CaAg3Ga2 in #65 / GGA-PBEsol / longitudinal wave speed cL in a polycrystal: 4.185 km/s / transverse sound velocity vt of the polycrystalline aggregate: 2.219 km/s / Debye characteristic temperature from elastic data: 276.8 K
Zn3IrSn8 in #221 / MACE-MPA-0 (machine-learned potential) / longitudinal wave speed cL in a polycrystal: 3.011 km/s / transverse sound velocity vt of the polycrystalline aggregate: 1.202 km/s / Debye characteristic temperature from elastic data: 139.4 K
MgHgZn2Te3Se in Cm / HSE / longitudinal wave speed cL in a polycrystal: 3.536 km/s / transverse sound velocity vt of the polycrystalline aggregate: 1.838 km/s / Debye characteristic temperature from elastic data: 197.1 K
ZrRh2 in Fd-3m / MACE-MPA-0 (machine-learned potential) / longitudinal wave speed cL in a polycrystal: 5.095 km/s / transverse sound velocity vt of the polycrystalline aggregate: 2.537 km/s / Debye characteristic temperature from elastic data: 331.5 K
MgSnF6 in #225 / PET-MAD-S 1.6 (machine-learned potential) / longitudinal wave speed cL in a polycrystal: 6.212 km/s / transverse sound velocity vt of the polycrystalline aggregate: 3.401 km/s / Debye characteristic temperature from elastic data: 454.8 K
Mo3P in #223 / GGA-PBEsol / longitudinal wave speed cL in a polycrystal: 6.558 km/s / transverse sound velocity vt of the polycrystalline aggregate: 3.267 km/s / Debye characteristic temperature from elastic data: 452.3 K
Zr4GaN3 in Pm-3m / MACE-MPA-0 (machine-learned potential) / longitudinal wave speed cL in a polycrystal: 6.875 km/s / transverse sound velocity vt of the polycrystalline aggregate: 4.016 km/s / Debye characteristic temperature from elastic data: 546.4 K
ZrAl2B6 in #166 / GGA-PBEsol / longitudinal wave speed cL in a polycrystal: 9.353 km/s / transverse sound velocity vt of the polycrystalline aggregate: 5.444 km/s / Debye characteristic temperature from elastic data: 858.0 K